Computed values

We ran PBE on the neutral N_i defect in GeSiN2O (space group No. 9) (30-atom cell, from the pure elements) (remark: doubtful: it includes the strain energy of another functional's geometry) and found that its E_f is 3.77 eV. We ran PBE+D3(BJ) on the neutral Va_Zr defect in Hf2ZrSe6 (space group No. 164) (36-atom cell, from the pure elements) and found that its E_f is 7.09 eV.